First-principles data

Formula	Space group	Case	Functional	Remark	Result
a single W adatom on monolayer MoS2	-	-	r²SCAN+rVV10	this method missed its lab check on metal adatoms; one such structure, met by chance	adsorption energy from the free atom, once it has entered or rearranged the surface -4.421 eV
amorphous Si3N4 with 4.3 NH2 and 4.3 NH per nm²	-	etch step (*N)3SiF + HF(g) + H2O(g) → (*N)2SiF2 + *NH + H2O(g) (HF breaking the Si-N back bond, with H2O as the proton's relay), at the Si that starts bonded to F at 1.61, N at 1.74, N at 1.74 and N at 1.75 Å, whose 1.74 Å bond breaks, 1.16 nm² cell	rev-vdW-DF2//r²SCAN+rVV10	not checked against measurements; one patch of a glass that a learned potential made; one site of one small amorphous model; the surface is metastable, as it has a lower form	simultaneous adsorption energy of both reactant molecules (below zero when bound) -1.24 eV
the reaction cyclo[CH2CHCHCHCHCH]* → C6H6* + H* on Si-terminated Mo5Si3(110)	-	-	r²SCAN+rVV10//rev-vdW-DF2	not checked against measurements	ΔE_rxn (species adsorbed separately) -0.12 eV
gas-phase DEA pathway from BO(OH) to the fragment anion OH⁻ and its neutral counterpart BO	-	-	PBE0-D3(BJ)//ωB97X-D3(BJ)	not checked against measurements	thermodynamic threshold energy at 0 K 4.47 eV
the Mo adatom on Al/Mo-terminated A15 Mo3Al(211)	-	ideal cut, lowest-energy termination	PBEsol	the same calculation in r2SCAN missed its lab check on pure metals' adatoms; this ideal face wouldn't be stable in equilibrium	activation energy for migration along [01-1] 1.45 eV; Q_∥ (E_f + E_m) for diffusion parallel to [01-1], stoichiometric crystal at 300 °C 1.96 eV; energy barrier to migration at right angles to [01-1] 1.46 eV; diffusion activation energy normal to [01-1], including the defect formation energy, for the stoichiometric crystal at 300 °C 1.97 eV; ΔE_mig (⊥ [01-1], relative to lowest metastable state on path) 0.76 eV
gas-phase dissociative electron attachment e⁻ + WO2Et2 → W(O)Et2⁻ (rearranged) + O	-	-	r²SCAN-D4//ωB97X-D3(BJ)	not checked against measurements	thermodynamic threshold energy at 0 K 5.68 eV
monoclinic zirconium(IV) oxide	P21/c, No. 14	carbon interstitial defect, charge +2, C1 symmetry, local vibrational mode: the 3rd highest of 3	PBEsol at r²SCAN's lattice	its lab check passed, but had no case like this; may lie within the host's longitudinal optical band	harmonic frequency 812 cm^-1
wurtzite-type Al0.67Sc0.33N with boron substituted on 8.33% of the cation sites	-	Al28Sc16B4N48 SQS (one configuration), (0001) film strained biaxially by 0%, homogeneous +P to -P or reverse switching through the layered hexagonal structure	r²SCAN+rVV10	-	cell volume per cation at the saddle point 20.52 Å3; c/a ratio at the transition state 1.386; calculated electronic band gap (at the transition state) 1.83 eV
rhodium aluminide	Pm-3m, No. 221	(1 1 1) slab, outer planes as cut: Rh/Al/Rh/Al at depths of 0.0/0.9/1.7/2.6 Å	optB88-vdW//rev-vdW-DF2	not checked against measurements	γ_surf (at mid-range chemical potentials) 2.44 J m⁻²
clean tungsten (110) surface	-	reaction HfCp(NMe2)3 → C11H22HfN3* + H* (by C-H scission; HfCp(NMe2)3 = (cyclopentadienyl)tris(dimethylamido)hafnium) at a full inhibitor layer of trimethylamine (bound by NMe3 → C3H8N* + ½ H2; 3.4 per nm²), 1.48 nm² periodic slab model	rev-vdW-DF2//r²SCAN+rVV10	not checked against measurements; a product has no bond to the surface, and might desorb; the inhibitors move aside, over an unknown barrier	E(adsorbed products) − E(separated reactants) 0.79 eV
wurtzite AlN:Hf with 6.25% cation-site substitution and 2.08% of cation sites vacant for charge compensation	-	fully relaxed, single Al44Hf3N48 SQS, single domain	LDA	not checked against measurements	stress-form piezoelectric constant (e33) 1.87 C/m2; stress-form piezoelectric constant (e31) -0.63 C/m2; stress-form piezoelectric constant (e15) -0.37 C/m2; substrate-clamped piezoelectric coefficient (e31,f) -1.32 C/m2
CH3NHC adsorbed on the Rh(111) surface	-	-	rev-vdW-DF2	-	net Bader charge of the adsorbate -0.06 e; adsorbate-induced work function change, one adsorbate per 1.01 nm² -0.98 eV; highest harmonic wavenumber of the adsorbate 3440 cm^-1
titanium(III) nitride	Fm-3m, No. 225	boron interstitial defect, lowest-energy site, B referenced to B2H6 with H2 as by-product	RPBE on rescaled r²SCAN geometries	not checked against measurements	solution energy without ZPE correction 4.84 eV; zero-point-corrected dissolution energy (zero-point term from r²SCAN) 4.54 eV
amorphous InGaZnO4 with a low mass density of 4.75 g cm⁻³	-	O atom (bonded to 1 In, 1 Ga and 1 Zn; 3.09 Å from the defect) at interstitial H (charge -1; as H on metal; nearest metals Ga at 1.6 Å, In at 2.6 Å, Zn at 2.7 Å, In at 3.4 Å and Ga at 3.6 Å)	HSE06 on r²SCAN geometries	such values missed their lab check; a learned potential made the glass; usually not the lowest form at this charge; the sign means little, as η is near 1	C_Q(¹⁷O) 5.71 MHz
α-germanium	-	zinc interstitial defect, spin state with total moment 1 μB for defect charge +1 and 0 μB for defect charge 0	r2SCAN	such barriers missed their lab check, and real ones can be far lower	Marcus barrier for conduction-band electron capture by the +1 charge state 1.66 eV; classical hole trapping barrier from configuration-coordinate potential energy curves, defect charge 0 before capture 0.66 eV; Marcus barrier for hole capture in charge state 0 0.86 eV
vacuum-separated Hf0.5Zr0.5O2 (011) slab containing 8 cation planes and constructed from the non-centrosymmetric orthorhombic structure (space group Pca2_1)	-	polar axis c, Hf and Zr in alternate planes, at -3% biaxial strain, bare, faces named by its polarization as cut	r²SCAN+rVV10	not checked against measurements; the film left that phase as it relaxed, and what it became depends on the search	mean bond length of oxygen with 3 cation neighbours on the negatively polarised face 2.12 angstrom; average Bader charge of 3-fold cation-coordinated oxygen at the negatively polarized surface -1.31 e